DFT results

surface reaction NH3(ads) + O(ads) → NH2(ads) + OH(ads) on Ru(0001) bearing 7.9 preadsorbed O per nm², cell cross-section 1.02 nm^2 / RPBE//rev-vdW-DF2 (remark: no saddle was found on the path) / proposed-path peak energy vs. separately adsorbed products: 0.45 eV / ΔE_max of the proposed path (covered − clean surface, gas-phase reference): 0.81 eV
one Ta atom on a freestanding ML h-BN membrane with a single B-site vacancy (V_B) / r2SCAN+rVV10 (remark: not checked against measurements; assumes that the spin changes freely; leaving the opening costs more) / barrier to cross the sheet from its landing position: 1.22 eV
free-standing monolayer h-BN hosting C at one B site beside one missing N atom / r2SCAN+rVV10 + spin-orbit coupling (remark: the conduction band edge is a weakly bound state; such values missed their lab check) / (2+/+) level's depth below the conduction band minimum: 6.36 eV / donor ionization energy (+/0): 3.98 eV / (0/−) level's depth below the conduction band minimum: 0.60 eV
gaseous TaCl, name: tantalum monochloride / PBE0-D3(BJ)//ωB97X-D3(BJ) (remark: a ground state's spin is unsure) / electronic energy of the S = 2 state relative to the S = 1 state: -0.12 eV
ordered Hf0.5Zr0.5O2 [Pc], point defect H_i, polar orthorhombic phase, Hf and Zr in alternate (001) planes, charge 0, spin 1/2, about C1 symmetry, nucleus: Zr with 7 O at 2.05 to 2.25 Å, 3.53 Å from the atom with the most spin / r2SCAN on HSE06 geometries (remark: hardly checked against measurements for such a metal; this charge is never the stable one; much of the isotropic part may be the PAW potential's error; the isotropic part is numerically unsure by about 3 MHz; the orbital term is left out, and may be large; the isotropic part lacks core polarization; in a test radical the isotropic part was over 25% off the all-electron value) / a_iso(⁹¹Zr): -10.5 MHz
clean a-InGaZnO4 slab, surface O atom (bonded to 2 Ga, and to In of the adsorbate; 0.3 Å below the adsorbate-free surface's top heavy atom) beside intact adsorbed (3-dimethylaminopropyl)dimethylindium, 0.86 nm⁻² coverage / HSE06 ΔSCF on r2SCAN+rVV10 geometries (remark: its lab check passed, but had no case like this; one small patch, and a learned potential made the glass; partly dissociated, with a bond stretched by over 18%; at best metastable, as a reacted form is lower) / oxygen 1s ionisation energy referred to the adsorbate-free surface's vacuum level after calibration against a single measured line: 536.11 eV / ΔEB(O 1s) relative to the substrate line: 0.06 eV
Ti(N(CH3)2) adsorbed on Si-terminated C49-TiSi2(021) (axes a < c < b) / optB88-vdW//rev-vdW-DF2 (remark: the same calculation in rev-vdW-DF2 missed its lab check) / formation energy taking Ti(s), CH4(g), NH3(g) and H2(g) as the reference states: -0.11 eV
the gas-phase dissociative ionization e⁻ + CrOCl2 → CrCl2 + O⁺ + 2 e⁻ / B2GP-PLYP-D3(BJ)//ωB97X-D3(BJ) (remark: not checked against measurements; spin-contaminated) / thermochemical threshold Eth(0 K): 18.44 eV
splitting of chemisorbed SiHOH into adsorbed SiOH and a hydrogen adatom on Si-terminated Mo5Si3(110) / RPBE//rev-vdW-DF2 (remark: the barrier may be too low, as DFT didn't follow the whole path) / forward barrier Ea,fwd, referenced to the adsorbed reactant: 0.41 eV
parallel-stacked bilayer InSe switched from AbbA BccB to AbbA CaaC by interlayer sliding, biaxially strained by +2%, stacking written from the bottom layer up, anion sites capitalized / DFT-LDA (remark: not checked against measurements) / cell parameter a (kept at the isolated-layer value, including the applied strain): 4.030 Å / change in the electrostatic potential step (top vacuum minus bottom vacuum): -1.4 mV / switchable P_2D (half the absolute change in vertical dipole per area): 0.006 pC/m / barrier height along the sliding path: 25.12 meV per unit cell / interlayer sliding barrier per unit area: 1.786 meV/Å² / interlayer shear strength: 395 MPa
HNEtMe adsorbed on bare cubic TaN(100), distorted, 0.65 intact molecules per nm² / vdW-DF2 (remark: the same calculation in r2SCAN+rVV10 missed its lab check; the thin slab distorts; the surface is metastable, as it has a lower form) / adsorption energy (negative if bound): -1.22 eV
ZnO [P6_3mc], wurtzite phase, under pure shear stress on the (10-10) plane in the [-12-10] direction / r2SCAN meta-GGA / elastic strain energy per atom at a shear strain of 1.4%: 0.3 meV atom⁻¹ / elastic strain energy per atom at a shear strain of 3.5%: 1.8 meV atom⁻¹ / elastic strain energy per atom at a shear strain of 7%: 7.3 meV atom⁻¹ / elastic strain energy per atom at a shear strain of 10.5%: 16.2 meV atom⁻¹ / elastic strain energy per atom at a shear strain of 14%: 28.3 meV atom⁻¹ / elastic strain energy per atom at a shear strain of 17.5%: 43.0 meV atom⁻¹
HfI4/NiSi(010) adsorption system, bare substrate, Pnma axes with b < a and b < c, 0.89 intact molecules per nm² / r2SCAN+rVV10 (remark: partly dissociated, with a bond stretched by over 18%; the thin slab distorts; the surface is metastable, as it has a lower form; at best metastable, as a reacted form is lower in r2SCAN+rVV10) / Bader net charge on the adsorbed molecule or its fragments: 0.02 e / work function change upon adsorption: -0.02 eV
reaction Mo((CH3)3CN)(N(CH3)2)* → Mo(N(CH3)2)* + (CH3)3CN* on Mo/N-terminated β-Mo2N(001) / RPBE//rev-vdW-DF2 (remark: the program warned about an electronic state; a much lower path may exist; an earlier saddle may be higher) / forward barrier Ea,fwd, referenced to the adsorbed reactant: 1.78 eV
amorphous indium gallium oxide with an atomic In:Ga ratio of 3:1, O atom (bonded to 3 In and 1 Ga; 3.50 Å from the defect) at interstitial H (charge +1; as a hydroxyl; nearest metals In at 2.8 Å, Ga at 2.9 Å, In at 2.9 Å, In at 3.1 Å and In at 3.1 Å) / r2SCAN meta-GGA (remark: such values missed their lab check; a learned potential made the glass; includes a lasting rearrangement of the glass) / ¹⁷O quadrupole coupling C_Q (eQV_zz/h): 2.40 MHz / EFG asymmetry parameter η: 0.76
(2×1) Si0.5Ge0.5(100) with one hydrogen atom chemisorbed on each atom of the surface dimers, etch step (*Ge)(*GeH)(*Si)SiH + HCl(g) → (*GeH)(*Si)SiHCl + *GeH (HCl breaking the Si-Ge back bond), target Si bound before the step to H at 1.49 Å, another Si at 2.36 Å and two Ge neighbours at 2.40 and 2.45 Å, 2.40 Å bond severed, in-plane cell area 1.22 nm² / HSE06-D3(BJ)//r2SCAN+rVV10 with a ωB97M-V cluster correction (remark: not checked against measurements; one random arrangement of the alloy) / adsorption energy of the pre-reaction complex (negative if exothermic): -0.21 eV / reaction energy from separated reactants to product: -0.12 eV
amorphous LaAlO3, reaction La-O + HF → La-F + H-O of one molecule with one La-O bond, mean over 3 typical bonds / r2SCAN+rVV10 (remark: this method missed its lab check on reaction energies; a learned potential made the glass; the search is unsure in glasses with a metal; many such bonds gave no path) / reaction energy ΔE referenced to the isolated molecule and the bare glass, negative if favorable: -1.02 eV
gas-phase reaction Ta(NEt2)5 → Ta(NHEt)(NEt2)4 + C2H4 / r2SCAN-D4//PBE0-D3(BJ) (remark: not checked against measurements) / enthalpy of activation at 298 K (one step): 277.1 kJ mol⁻¹
bare Rh(111), surface Rh atom (bonded to 9 Rh, and to C of the adsorbate; 0.1 Å above the adsorbate-free surface's top heavy atom) beside reacted ZnEt2 (split into C2H5Zn (on Rh) and C2H5 (on Rh)), coverage 1.01 per nm² / r2SCAN ΔSCF on r2SCAN+rVV10 geometries (remark: its lab check passed, but had no case like this; other products may be lower) / Rh 3d5/2 XPS peak position on a Fermi-referenced binding-energy scale calibrated with one measured line: 307.07 eV / ΔEB(Rh 3d5/2) relative to the substrate line: -0.15 eV / Rh 3d5/2 initial-state shift vs. the substrate line: -0.31 eV / final-state term of ΔEB(Rh 3d5/2) relative to the substrate peak: 0.16 eV
β-Si3N4(0001) with 6.0 surface NH2 and 6.0 surface NH species per square nanometre, reaction N-H* + SiH2I2 → N-SiH2I* + HI (first ligand exchange), periodic surface cell, 1.50 nm² / transition-state theory on rev-vdW-DF2//r2SCAN+rVV10 (remark: r2SCAN+rVV10 missed its lab check on barriers; the products lie above the transition state) / common logarithm of the barrier-crossing frequency per free site, in s⁻¹, from the gas at 1 Torr and 100 °C: 2.6 / common logarithm of the barrier-crossing frequency per free site, in s⁻¹, from the gas at 1 Torr and 200 °C: 1.9 / common logarithm of the barrier-crossing frequency per free site, in s⁻¹, from the gas at 1 Torr and 300 °C: 1.5 / common logarithm of the barrier-crossing frequency per free site, in s⁻¹, from the gas at 1 Torr and 400 °C: 1.2 / log k (base 10, s⁻¹) referenced to the adsorbed state, T = 100 °C: 9.8 / log k (base 10, s⁻¹) referenced to the adsorbed state, T = 200 °C: 10.3
4H-SiC [P6_3mc], H_i–As_Si center, 4H polytype, charge +1, spin 1/2, on the quasi-cubic site of Si, about Cs symmetry, nucleus: H with 1 C at 1.13 Å, part of the defect, 3.51 Å from the atom with the most spin / HSE06 hybrid DFT (remark: this charge is never the stable one) / ¹H isotropic hyperfine coupling constant: 278 MHz / ¹H anisotropic hyperfine constant b (A∥ = a + 2b): 1.98 MHz / spin density integrated over the atom's Voronoi cell: 0.116 electrons / s-orbital spin population in the atom's PAW sphere: 0.068 electrons / integrated p spin density inside the atomic PAW sphere: -0.001 electrons
gas-phase reaction CoCp(CO)(py) → CoCp(py) + CO, py: pyridine / ωB97M-V//PBE0-D3(BJ) (remark: this method missed its lab check; a ground state's spin is unsure) / bond-breaking enthalpy at 298 K: 99.6 kJ mol⁻¹ / ΔGr at 298 K and 1 bar: 58 kJ mol⁻¹ / ΔGr at 500 K and 1 bar: 29 kJ mol⁻¹ / ΔGr at 700 K and 1 bar: 0.0 kJ mol⁻¹
Al3O3N in non-crystalline form, one H2O molecule, static geometry at the minimum-energy site of one simulation cell, centre 1.88 Å from the closest atom of the guest-free glass, closest contact H···O = 1.77 Å / r2SCAN+rVV10 (remark: a learned potential made the glass; bonds of the glass change; for the intact gas, which may also react with the glass) / rigid-host harmonic ω_max of the guest: 3380 cm⁻¹ / 2nd highest harmonic vibrational wavenumber of the guest in the rigid glass: 3300 cm⁻¹ / harmonic vibrational frequency of the guest's 3rd highest mode with the glass atoms frozen: 1630 cm⁻¹ / 4th highest harmonic vibrational wavenumber of the guest in the rigid glass: 880 cm⁻¹ / 5th highest harmonic vibrational wavenumber of the guest in the rigid glass: 750 cm⁻¹ / 6th highest harmonic vibrational wavenumber of the guest in the rigid glass: 550 cm⁻¹
a-In–Ga–Zn–O with cation ratio In:Ga:Zn = 1:1:4, Ga atom (bonded to 4 O at 1.82 to 1.87 Å) (the highest in coupling of 3 such), non-defective cell, melt-quench realization 2 / LAK on r2SCAN geometries (remark: such values missed their lab check; a learned potential made the glass) / C_Q (e²qQ/h) of ⁷¹Ga: 16.7 MHz
the gas-phase dissociative ionization e⁻ + SiH3CH2SiH2Me → SiH3CH2SiHCH3⁺ (rearranged) + H + 2 e⁻, parent molecule: 1,3-disilabutane / B2GP-PLYP-D3(BJ)//ωB97X-D3(BJ) (remark: not checked against measurements) / thermochemical threshold Eth(0 K): 10.08 eV
Σ5 (210) symmetric tilt boundary with [001] tilt axis in face-centered cubic copper / r2SCAN meta-GGA / site-to-nucleus distance of the largest interstitial site: 2.02 Å
amorphous Al2O3 surface with OH at an areal density of 7.2 nm⁻², I atom (no bond to the surface; accepting 3 H bonds from O) of reacted HI (split into I (with no bond to the surface) and H (on O)), 0.90 nm⁻² coverage / r2SCAN on r2SCAN+rVV10 geometries (remark: one small patch, and a learned potential made the glass; the surface is metastable, as it has a lower form; other products may be lower) / net Bader charge of the iodine atom in the ground state: -0.68 e / Bader charge of I with the core hole (hole charge included): 0.10 e / Bader electrons gained by the adsorbate upon core-hole creation (overestimates the charge transfer): 0.23
an adlayer of SiH3 on Ni(111), 0.85 nm² cell / rev-vdW-DF2 (remark: not checked against measurements) / ΔEf per adsorbate at 1.2 nm^-2 vs. SiH4(g) and H2(g), mean: -1.68 eV / ΔEf per adsorbate at 2.4 nm^-2 vs. SiH4(g) and H2(g), mean: -1.67 eV / ΔEf per adsorbate at 3.5 nm^-2 vs. SiH4(g) and H2(g), mean: -1.61 eV / ΔEf per adsorbate at 4.7 nm^-2 vs. SiH4(g) and H2(g), mean: -1.47 eV
an O vacancy near the interface of HfO2/SiO2 on Si(001), 4.5 Å into the amorphous HfO2 from interface 2, the first interface of SiO2 with HfO2, at a site bonded to 3 Hf / r2SCAN meta-GGA (remark: one site in one model; a metastable level in HSE06; the glass itself may hold the carrier; a nearby site is lower; a lower state of another sort isn't counted; not converged with the cell's size; the same calculation in HSE06 missed its lab check) / +1/0 trap level above the silicon valence band edge: 0.64 eV
breakup of surface-bound NH2N into surface-bound NH2 and N fragments on (100)-oriented, N/Ti-terminated TiN / harmonic transition-state theory on optB88-vdW//rev-vdW-DF2 (remark: the same calculation in rev-vdW-DF2 missed its lab check on barriers) / decadic logarithm of the forward rate coefficient in s⁻¹ at 200 °C: 1.5 / decadic logarithm of the forward rate coefficient in s⁻¹ at 300 °C: 3.5 / decadic logarithm of the forward rate coefficient in s⁻¹ at 400 °C: 4.9 / common logarithm of the rate constant of the back reaction in s⁻¹ per site, at 300 °C and unit coverages: -0.7
gas-phase dissociative ionization e⁻ + BH3(py) → BH3⁺ + pyridine + 2 e⁻, py: pyridine / B2GP-PLYP-D3(BJ)//ωB97X-D3(BJ) (remark: not checked against measurements) / thermochemical threshold Eth(0 K): 13.16 eV
a-In–Ga–Zn–O with cation ratio In:Ga:Zn = 2:2:1, O atom (bonded to 3 Ga; 3.74 Å from the defect) at interstitial H (charge +1; as a hydroxyl; nearest metals Ga at 2.4 Å, In at 2.5 Å, Ga at 2.5 Å, Zn at 2.6 Å and Ga at 2.9 Å) / HSE06 on r2SCAN geometries (remark: such values missed their lab check; a learned potential made the glass) / ¹⁷O quadrupole coupling C_Q (eQV_zz/h): 4.25 MHz